Calculated properties

Calculations on gaseous W(vinyl)Cl5 (name: pentachloro(vinyl)tungsten) with G0W0@ωB97X-D3(BJ)//ωB97X-D3(BJ) (remark: not checked against measurements) yield an IE of occupied level 1, numbered from the top with degenerate levels merged of 10.4 eV, an IE of occupied level 2, numbered from the top with degenerate levels merged of 10.4 eV, an IE of occupied level 3, numbered from the top with degenerate levels merged of 11.0 eV, an IE of occupied level 4, numbered from the top with degenerate levels merged of 11.0 eV, an IE of occupied level 5, numbered from the top with degenerate levels merged of 11.6 eV and an IE of occupied level 6, numbered from the top with degenerate levels merged of 11.8 eV.
Calculations on gaseous PCl3 (name: phosphorus trichloride) with G0W0@ωB97X-D3(BJ)//ωB97X-D3(BJ) yield an IE of occupied level 1, numbered from the top with degenerate levels merged of 10.5 eV, an IE of occupied level 2, numbered from the top with degenerate levels merged of 11.9 eV, an IE of occupied level 3, numbered from the top with degenerate levels merged of 12.1 eV, an IE of occupied level 4, numbered from the top with degenerate levels merged of 13.1 eV, an IE of occupied level 5, numbered from the top with degenerate levels merged of 14.5 eV and an IE of occupied level 6, numbered from the top with degenerate levels merged of 15.5 eV.
Calculations on gaseous Hf(OEt) (name: ethoxohafnium) with G0W0@ωB97X-D3(BJ)//ωB97X-D3(BJ) (remark: not checked against measurements) yield an IE of occupied level 1, numbered from the top with degenerate levels merged of 5.9 eV, an IE of occupied level 2, numbered from the top with degenerate levels merged of 6.4 eV, an IE of occupied level 3, numbered from the top with degenerate levels merged of 7.0 eV, an IE of occupied level 4, numbered from the top with degenerate levels merged of 11.1 eV, an IE of occupied level 5, numbered from the top with degenerate levels merged of 13.7 eV and an IE of occupied level 6, numbered from the top with degenerate levels merged of 14.7 eV.
Calculations on gaseous RhCp(C2H4)(CO) (name: carbonyl(cyclopentadienyl)(ethylene)rhodium) with G0W0@ωB97X-D3(BJ)//ωB97X-D3(BJ) (remark: not checked against measurements) yield an IE of occupied level 1, numbered from the top with degenerate levels merged of 7.5 eV, an IE of occupied level 2, numbered from the top with degenerate levels merged of 8.2 eV, an IE of occupied level 3, numbered from the top with degenerate levels merged of 9.2 eV, an IE of occupied level 4, numbered from the top with degenerate levels merged of 9.3 eV, an IE of occupied level 5, numbered from the top with degenerate levels merged of 9.4 eV and an IE of occupied level 6, numbered from the top with degenerate levels merged of 10.4 eV.
Calculations on gaseous Ru(CO)4(NMe3) (name: tetracarbonyl(trimethylamine)ruthenium) with G0W0@ωB97X-D3(BJ)//ωB97X-D3(BJ) (remark: not checked against measurements) yield an IE of occupied level 1, numbered from the top with degenerate levels merged of 7.6 eV, an IE of occupied level 2, numbered from the top with degenerate levels merged of 9.3 eV, an IE of occupied level 3, numbered from the top with degenerate levels merged of 11.2 eV, an IE of occupied level 4, numbered from the top with degenerate levels merged of 13.8 eV, an IE of occupied level 5, numbered from the top with degenerate levels merged of 14.2 eV and an IE of occupied level 6, numbered from the top with degenerate levels merged of 14.7 eV.
Calculations on gaseous WO(NMe2) (name: (dimethylamido)oxotungsten) with G0W0@ωB97X-D3(BJ)//ωB97X-D3(BJ) (remark: not checked against measurements) yield an IE of occupied level 1, numbered from the top with degenerate levels merged of 7.7 eV, an IE of occupied level 2, numbered from the top with degenerate levels merged of 7.9 eV, an IE of occupied level 3, numbered from the top with degenerate levels merged of 8.5 eV, an IE of occupied level 4, numbered from the top with degenerate levels merged of 9.5 eV, an IE of occupied level 5, numbered from the top with degenerate levels merged of 9.9 eV and an IE of occupied level 6, numbered from the top with degenerate levels merged of 11.1 eV.
With G0W0@ωB97X-D3(BJ)//ωB97X-D3(BJ), we obtain for gaseous Ir(N2) (name: (dinitrogen)iridium) (remark: not checked against measurements) an IE of occupied level 1, numbered from the top with degenerate levels merged of 7.8 eV, an IE of occupied level 2, numbered from the top with degenerate levels merged of 8.4 eV, an IE of occupied level 3, numbered from the top with degenerate levels merged of 8.6 eV, an IE of occupied level 4, numbered from the top with degenerate levels merged of 8.8 eV, an IE of occupied level 5, numbered from the top with degenerate levels merged of 9.3 eV and an IE of occupied level 6, numbered from the top with degenerate levels merged of 15.7 eV.
With G0W0@ωB97X-D3(BJ)//ωB97X-D3(BJ), we obtain for gaseous PO2Cl (name: chlorodioxophosphorus) an IE of occupied level 1, numbered from the top with degenerate levels merged of 12.5 eV, an IE of occupied level 2, numbered from the top with degenerate levels merged of 13.2 eV, an IE of occupied level 3, numbered from the top with degenerate levels merged of 13.6 eV, an IE of occupied level 4, numbered from the top with degenerate levels merged of 13.7 eV, an IE of occupied level 5, numbered from the top with degenerate levels merged of 14.3 eV and an IE of occupied level 6, numbered from the top with degenerate levels merged of 15.8 eV.
Calculations on gaseous AgCl(PMe3) (name: chloro(trimethylphosphine)silver) with G0W0@ωB97X-D3(BJ)//ωB97X-D3(BJ) (remark: not checked against measurements) yield an IE of occupied level 1, numbered from the top with degenerate levels merged of 9.1 eV, an IE of occupied level 2, numbered from the top with degenerate levels merged of 9.4 eV, an IE of occupied level 3, numbered from the top with degenerate levels merged of 10.1 eV, an IE of occupied level 4, numbered from the top with degenerate levels merged of 11.9 eV, an IE of occupied level 5, numbered from the top with degenerate levels merged of 12.0 eV and an IE of occupied level 6, numbered from the top with degenerate levels merged of 13.2 eV.
Calculations on gaseous SO2Br (name: bromodioxosulfur) with G0W0@ωB97X-D3(BJ)//ωB97X-D3(BJ) (remark: not checked against measurements) yield an IE of occupied level 1, numbered from the top with degenerate levels merged of 10.8 eV, an IE of occupied level 2, numbered from the top with degenerate levels merged of 11.7 eV, an IE of occupied level 3, numbered from the top with degenerate levels merged of 12.0 eV, an IE of occupied level 4, numbered from the top with degenerate levels merged of 13.1 eV, an IE of occupied level 5, numbered from the top with degenerate levels merged of 13.1 eV and an IE of occupied level 6, numbered from the top with degenerate levels merged of 13.6 eV.
Calculations on gaseous BH(NEtMe) (name: (ethylmethylamido)hydridoboron) with G0W0@ωB97X-D3(BJ)//ωB97X-D3(BJ) (remark: not checked against measurements) yield an IE of occupied level 1, numbered from the top with degenerate levels merged of 7.7 eV, an IE of occupied level 2, numbered from the top with degenerate levels merged of 10.0 eV, an IE of occupied level 3, numbered from the top with degenerate levels merged of 12.6 eV, an IE of occupied level 4, numbered from the top with degenerate levels merged of 12.7 eV, an IE of occupied level 5, numbered from the top with degenerate levels merged of 12.9 eV and an IE of occupied level 6, numbered from the top with degenerate levels merged of 13.1 eV.
Calculations on gaseous SiH(NHtBu)2 (name: bis(tert-butylamido)hydridosilicon) with G0W0@ωB97X-D3(BJ)//ωB97X-D3(BJ) (remark: not checked against measurements) yield an IE of occupied level 1, numbered from the top with degenerate levels merged of 7.0 eV, an IE of occupied level 2, numbered from the top with degenerate levels merged of 8.9 eV, an IE of occupied level 3, numbered from the top with degenerate levels merged of 9.1 eV, an IE of occupied level 4, numbered from the top with degenerate levels merged of 9.9 eV, an IE of occupied level 5, numbered from the top with degenerate levels merged of 11.5 eV and an IE of occupied level 6, numbered from the top with degenerate levels merged of 12.1 eV.
With G0W0@ωB97X-D3(BJ)//ωB97X-D3(BJ), we obtain for gaseous TaCl5(NMe3) (name: pentachloro(trimethylamine)tantalum) (remark: not checked against measurements) an IE of occupied level 1, numbered from the top with degenerate levels merged of 10.6 eV, an IE of occupied level 2, numbered from the top with degenerate levels merged of 11.1 eV, an IE of occupied level 3, numbered from the top with degenerate levels merged of 11.2 eV, an IE of occupied level 4, numbered from the top with degenerate levels merged of 11.3 eV, an IE of occupied level 5, numbered from the top with degenerate levels merged of 11.3 eV and an IE of occupied level 6, numbered from the top with degenerate levels merged of 12.1 eV.
With G0W0@ωB97X-D3(BJ)//ωB97X-D3(BJ), we obtain for gaseous Cu(acac)2 (name: bis(acetylacetonato)copper) (remark: not checked against measurements) an IE of occupied level 1, numbered from the top with degenerate levels merged of 8.4 eV, an IE of occupied level 2, numbered from the top with degenerate levels merged of 8.6 eV, an IE of occupied level 3, numbered from the top with degenerate levels merged of 8.7 eV, an IE of occupied level 4, numbered from the top with degenerate levels merged of 9.5 eV, an IE of occupied level 5, numbered from the top with degenerate levels merged of 9.9 eV and an IE of occupied level 6, numbered from the top with degenerate levels merged of 10.2 eV.
With G0W0@ωB97X-D3(BJ)//ωB97X-D3(BJ), we obtain for gaseous SiH2(OEt)2 (name: diethoxysilane) an IE of occupied level 1, numbered from the top with degenerate levels merged of 10.8 eV, an IE of occupied level 2, numbered from the top with degenerate levels merged of 11.1 eV, an IE of occupied level 3, numbered from the top with degenerate levels merged of 11.3 eV, an IE of occupied level 4, numbered from the top with degenerate levels merged of 12.1 eV, an IE of occupied level 5, numbered from the top with degenerate levels merged of 12.4 eV and an IE of occupied level 6, numbered from the top with degenerate levels merged of 13.3 eV.
With G0W0@ωB97X-D3(BJ)//ωB97X-D3(BJ), we obtain for gaseous Rh(EtCp)(cod) (name: (1,5-cyclooctadiene)(ethylcyclopentadienyl)rhodium) (remark: not checked against measurements) an IE of occupied level 1, numbered from the top with degenerate levels merged of 6.9 eV, an IE of occupied level 2, numbered from the top with degenerate levels merged of 7.7 eV, an IE of occupied level 3, numbered from the top with degenerate levels merged of 8.2 eV, an IE of occupied level 4, numbered from the top with degenerate levels merged of 8.5 eV, an IE of occupied level 5, numbered from the top with degenerate levels merged of 8.6 eV and an IE of occupied level 6, numbered from the top with degenerate levels merged of 9.3 eV.
With G0W0@ωB97X-D3(BJ)//ωB97X-D3(BJ), we obtain for gaseous Zn(OH)(hfac) (name: (hexafluoroacetylacetonato)(hydroxo)zinc) an IE of occupied level 1, numbered from the top with degenerate levels merged of 10.5 eV.
Calculations on gaseous CF2=CH (name: 2,2-difluorovinyl radical) with G0W0@ωB97X-D3(BJ)//ωB97X-D3(BJ) (remark: not checked against measurements) yield an IE of occupied level 1, numbered from the top with degenerate levels merged of 10.7 eV, an IE of occupied level 2, numbered from the top with degenerate levels merged of 11.2 eV, an IE of occupied level 3, numbered from the top with degenerate levels merged of 11.4 eV, an IE of occupied level 4, numbered from the top with degenerate levels merged of 15.9 eV, an IE of occupied level 5, numbered from the top with degenerate levels merged of 16.3 eV and an IE of occupied level 6, numbered from the top with degenerate levels merged of 16.4 eV.
With G0W0@ωB97X-D3(BJ)//ωB97X-D3(BJ), we obtain for gaseous Y(NH2)(NEtMe)2 (name: amidobis(ethylmethylamido)yttrium) (remark: not checked against measurements) an IE of occupied level 1, numbered from the top with degenerate levels merged of 7.6 eV, an IE of occupied level 2, numbered from the top with degenerate levels merged of 7.8 eV, an IE of occupied level 3, numbered from the top with degenerate levels merged of 8.7 eV, an IE of occupied level 4, numbered from the top with degenerate levels merged of 10.1 eV, an IE of occupied level 5, numbered from the top with degenerate levels merged of 10.3 eV and an IE of occupied level 6, numbered from the top with degenerate levels merged of 11.5 eV.
With G0W0@ωB97X-D3(BJ)//ωB97X-D3(BJ), we obtain for gaseous RhCl2(NH2) (name: amidodichlororhodium) (remark: not checked against measurements; a ground state's spin is unsure) an IE of occupied level 1, numbered from the top with degenerate levels merged of 9.3 eV, an IE of occupied level 2, numbered from the top with degenerate levels merged of 9.3 eV, an IE of occupied level 3, numbered from the top with degenerate levels merged of 10.2 eV, an IE of occupied level 4, numbered from the top with degenerate levels merged of 11.1 eV, an IE of occupied level 5, numbered from the top with degenerate levels merged of 11.9 eV and an IE of occupied level 6, numbered from the top with degenerate levels merged of 12.0 eV.
Calculations on gaseous CoOF (name: fluorooxocobalt) with G0W0@ωB97X-D3(BJ)//ωB97X-D3(BJ) (remark: not checked against measurements) yield an IE of occupied level 1, numbered from the top with degenerate levels merged of 12.2 eV, an IE of occupied level 2, numbered from the top with degenerate levels merged of 12.2 eV, an IE of occupied level 3, numbered from the top with degenerate levels merged of 12.5 eV, an IE of occupied level 4, numbered from the top with degenerate levels merged of 12.9 eV, an IE of occupied level 5, numbered from the top with degenerate levels merged of 14.1 eV and an IE of occupied level 6, numbered from the top with degenerate levels merged of 14.2 eV.
With G0W0@ωB97X-D3(BJ)//ωB97X-D3(BJ), we obtain for gaseous BiPh2 (name: diphenylbismuth) (remark: not checked against measurements) an IE of occupied level 1, numbered from the top with degenerate levels merged of 7.1 eV, an IE of occupied level 2, numbered from the top with degenerate levels merged of 8.9 eV, an IE of occupied level 3, numbered from the top with degenerate levels merged of 9.1 eV, an IE of occupied level 4, numbered from the top with degenerate levels merged of 9.3 eV, an IE of occupied level 5, numbered from the top with degenerate levels merged of 9.5 eV and an IE of occupied level 6, numbered from the top with degenerate levels merged of 10.0 eV.
Calculations on gaseous CoCp(N2) (name: (cyclopentadienyl)(dinitrogen)cobalt) with G0W0@ωB97X-D3(BJ)//ωB97X-D3(BJ) (remark: not checked against measurements) yield an IE of occupied level 1, numbered from the top with degenerate levels merged of 7.0 eV, an IE of occupied level 2, numbered from the top with degenerate levels merged of 7.4 eV, an IE of occupied level 3, numbered from the top with degenerate levels merged of 7.4 eV, an IE of occupied level 4, numbered from the top with degenerate levels merged of 7.8 eV, an IE of occupied level 5, numbered from the top with degenerate levels merged of 8.5 eV and an IE of occupied level 6, numbered from the top with degenerate levels merged of 8.7 eV.
With G0W0@ωB97X-D3(BJ)//ωB97X-D3(BJ), we obtain for gaseous SiCl3(StBu) (name: (tert-butanethiolato)trichlorosilane) an IE of occupied level 1, numbered from the top with degenerate levels merged of 9.7 eV, an IE of occupied level 2, numbered from the top with degenerate levels merged of 11.1 eV, an IE of occupied level 3, numbered from the top with degenerate levels merged of 11.6 eV, an IE of occupied level 4, numbered from the top with degenerate levels merged of 11.7 eV, an IE of occupied level 5, numbered from the top with degenerate levels merged of 12.1 eV and an IE of occupied level 6, numbered from the top with degenerate levels merged of 12.6 eV.
With G0W0@ωB97X-D3(BJ)//ωB97X-D3(BJ), we obtain for gaseous HfCl3(OAc) (name: (acetato)trichlorohafnium) (remark: not checked against measurements) an IE of occupied level 1, numbered from the top with degenerate levels merged of 11.6 eV, an IE of occupied level 2, numbered from the top with degenerate levels merged of 12.0 eV, an IE of occupied level 3, numbered from the top with degenerate levels merged of 12.2 eV, an IE of occupied level 4, numbered from the top with degenerate levels merged of 12.3 eV, an IE of occupied level 5, numbered from the top with degenerate levels merged of 12.4 eV and an IE of occupied level 6, numbered from the top with degenerate levels merged of 12.5 eV.
With G0W0@ωB97X-D3(BJ)//ωB97X-D3(BJ), we obtain for gaseous HfHCl (name: chlorohydridohafnium) (remark: not checked against measurements; spin-contaminated) an IE of occupied level 1, numbered from the top with degenerate levels merged of 7.4 eV, an IE of occupied level 2, numbered from the top with degenerate levels merged of 10.9 eV, an IE of occupied level 3, numbered from the top with degenerate levels merged of 12.2 eV, an IE of occupied level 4, numbered from the top with degenerate levels merged of 13.3 eV and an IE of occupied level 5, numbered from the top with degenerate levels merged of 24.5 eV.
With G0W0@ωB97X-D3(BJ)//ωB97X-D3(BJ), we obtain for gaseous B2(OH)4 (name: tetrahydroxydiboron) an IE of occupied level 1, numbered from the top with degenerate levels merged of 11.2 eV, an IE of occupied level 2, numbered from the top with degenerate levels merged of 12.3 eV, an IE of occupied level 3, numbered from the top with degenerate levels merged of 13.8 eV, an IE of occupied level 4, numbered from the top with degenerate levels merged of 13.9 eV, an IE of occupied level 5, numbered from the top with degenerate levels merged of 14.4 eV and an IE of occupied level 6, numbered from the top with degenerate levels merged of 14.6 eV.
Calculations on gaseous ZnCl(hfac) (name: chloro(hexafluoroacetylacetonato)zinc) with G0W0@ωB97X-D3(BJ)//ωB97X-D3(BJ) yield an IE of occupied level 1, numbered from the top with degenerate levels merged of 10.7 eV.
With G0W0@ωB97X-D3(BJ)//ωB97X-D3(BJ), we obtain for gaseous CoCp(NMe3) (name: (cyclopentadienyl)(trimethylamine)cobalt) (remark: not checked against measurements) an IE of occupied level 1, numbered from the top with degenerate levels merged of 5.6 eV, an IE of occupied level 2, numbered from the top with degenerate levels merged of 6.3 eV, an IE of occupied level 3, numbered from the top with degenerate levels merged of 6.3 eV, an IE of occupied level 4, numbered from the top with degenerate levels merged of 6.5 eV, an IE of occupied level 5, numbered from the top with degenerate levels merged of 7.1 eV and an IE of occupied level 6, numbered from the top with degenerate levels merged of 7.4 eV.
Calculations on gaseous Al(OEt)3 (name: triethoxoaluminium) with G0W0@ωB97X-D3(BJ)//ωB97X-D3(BJ) yield an IE of occupied level 1, numbered from the top with degenerate levels merged of 10.5 eV.
Calculations on gaseous S2Cl2 (name: disulfur dichloride) with G0W0@ωB97X-D3(BJ)//ωB97X-D3(BJ) yield an IE of occupied level 1, numbered from the top with degenerate levels merged of 10.2 eV, an IE of occupied level 2, numbered from the top with degenerate levels merged of 11.5 eV, an IE of occupied level 3, numbered from the top with degenerate levels merged of 12.5 eV, an IE of occupied level 4, numbered from the top with degenerate levels merged of 13.0 eV, an IE of occupied level 5, numbered from the top with degenerate levels merged of 14.6 eV and an IE of occupied level 6, numbered from the top with degenerate levels merged of 15.9 eV.
With G0W0@ωB97X-D3(BJ)//ωB97X-D3(BJ), we obtain for gaseous LaBr3 (name: lanthanum tribromide) (remark: not checked against measurements) an IE of occupied level 1, numbered from the top with degenerate levels merged of 10.6 eV, an IE of occupied level 2, numbered from the top with degenerate levels merged of 11.0 eV, an IE of occupied level 3, numbered from the top with degenerate levels merged of 11.4 eV, an IE of occupied level 4, numbered from the top with degenerate levels merged of 11.7 eV, an IE of occupied level 5, numbered from the top with degenerate levels merged of 22.7 eV and an IE of occupied level 6, numbered from the top with degenerate levels merged of 23.5 eV.